When beta-germanium nitride (space group P6_3/m, No. 176) (+3.6% shear strain between [1-100] and [11-20]) is calculated with PBEsol+D3(BJ), the computed direct gap E_g,dir is 2.300 eV.
When PbZn3SSe3 (space group P3m1, No. 156) (on the lattice of PbCd3SSe3) is calculated with PBEsol, the harmonic mean of the directional hole effective masses is 0.731 m₀.
We ran HSE06 on V6CuTeSe (space group P-6, No. 174) (on the lattice of Ti6CuTeSe) and found that its density of states N(E) averaged over approximately E_F ± 0.2 eV is 0.612 states/eV per atom.
We ran PBEsol on Y6FeO12 (space group R-3, No. 148) and found that its atomic volume is 12.8 Å³/atom.